Computed values

r²SCAN+rVV10 predicts that monoclinic (P21/c) ZrO2 with C on 3.12% of the cation sites (stress-free, one quasi-random Zr31CO64 cell) has a mean Bader charge of C of 2.39 e, a mean Bader charge of Zr of 2.68 e and a mean Bader charge of O of -1.34 e.

r²SCAN+rVV10 predicts that C-doped t-HfO₂ (P42/nmc, 3.12% C on cation sites) (stress-free, one quasi-random Hf31CO64 cell) (remark: the tetragonal cell is distorted, and is tetragonal only on average) has a mean Bader charge of C of 2.36 e, a mean Bader charge of Hf of 2.73 e and a mean Bader charge of O of -1.36 e.

r²SCAN+rVV10 gives Pca2₁ Hf₀.₅Zr₀.₅O₂ with 12.5% C on the cation sites (stress-free, one quasi-random Hf14Zr14C4O64 cell) a mean Bader charge of C of 2.38 e, a mean Bader charge of Hf of 2.72 e, a mean Bader charge of Zr of 2.67 e and a mean Bader charge of O of -1.33 e.

r²SCAN+rVV10 gives monoclinic (P21/c) HfO2 with C on 6.25% of the cation sites (stress-free, one quasi-random Hf30C2O64 cell) a mean Bader charge of C of 2.39 e, a mean Bader charge of Hf of 2.72 e and a mean Bader charge of O of -1.35 e.